La3AsO6 (space group R-3, #148) was studied in SevenNet-l3i5 (machine-learned potential), where its elastic stiffness constant C44 equals 34.47 GPa, its highest zone-center phonon frequency of the computed cell equals 471.1 cm-1, its ν_VRH equals 0.357, its v_L (polycrystal) equals 5.095 km s⁻¹, its polycrystalline transverse sound velocity equals 2.405 km s⁻¹ and its Debye temperature from elastic wave velocities equals 313.6 K.

Ta4Se3S5 (space group Cm, #8) was studied in HSE06+D3(BJ), where its calculated band gap equals 0.00 eV.

MgCd2HgTe4 (space group P3m1, #156) was studied in PET-MAD-S 1.6+D3(BJ) (machine-learned potential), where its lowest optical phonon frequency at Γ (imaginary shown as negative) equals 21.42 cm-1, its κ_l,avg (300 K) equals 2.114 W/(m·K), its basal-plane (⊥ c) lattice thermal conductivity at T = 300 K equals 2.333 W/(m·K), its lattice thermal conductivity κ_L along c at 300 K equals 1.675 W/(m·K) and its κ_l,avg (300 K, no isotope scattering) equals 2.144 W/(m·K).

Within rSCAN, IrCu2Al (space group F-43m, #216) is found to have a DOS within ~0.2 eV of E_F of 0.338 states/eV per atom and an average electron speed at the Fermi level of 7.579 10⁵ m/s.

YZrCu2Ga2 (space group P-6m2, #187) was studied in HSE06, where its lowest optical phonon frequency at Γ (imaginary shown as negative) equals 83.40 cm-1.

Within r2SCAN, HfPd2Si2 (space group I4/mmm, #139) is found to have a DOS within ~0.2 eV of E_F of 0.452 states/eV per atom.

Hf5Se (space group C2/m, #12) (on the lattice of Hf5Te) was studied in MACE-MPA-0 (machine-learned potential) (remark: doubtful: it relaxed to a cell whose proportions differ from the given one's by over 8%), where its lowest optical phonon frequency at Γ (imaginary shown as negative) equals -45.45 cm-1.

Co2MnNiB2 (space group Fmm2, #42) was studied in HSE06 (remark: without LO-TO splitting), where its highest-frequency Γ mode without LO–TO splitting equals 556 cm-1.

Within MACE-MPA-0 (machine-learned potential), Zr2Ti2CoIrSi4 (space group C222) is found to have a ΔH_f of -0.78 eV atom⁻¹.

Fe2P (space group I4/mcm) was studied in PBEsol, where its lowest optical phonon frequency at Γ (imaginary shown as negative) equals 154.4 cm-1.

Within HSE06, full-Heusler MgPd2Sb is found to have a calculated band gap of 0.00 eV.

Within rVV10, NbMo3S8 (space group R3m, #160) is found to have an atomic volume of 18.7 Å^3/atom.

YZrSnC (space group P-3m1, #164) was studied in r2SCAN, where its crystallographic density D_x equals 6.424 g cm⁻³, its mean nearest-neighbor separation equals 2.576 Å, its cell length a equals 3.497 Å, its unit cell dimension c equals 15.17 Å and its average distance from the Y site to its 3 nearest neighbors equals 2.432 Å.

Within PBEsol, TiNb2TaC4 (space group Pmm2, #25) is found to have a ΔH_f of -0.75 eV atom⁻¹.

SrCaPt2Ga2 (space group P-3m1, #164) was studied in MACE-MPA-0 (machine-learned potential), where its B_0 equals 58 GPa.

Within HSE06, MnZnCl2 (space group C2/m, #12) (remark: doubtful: it relaxed to a cell whose proportions differ from the given one's by over 8%) is found to have an atomic volume of 30.4 Å^3/atom.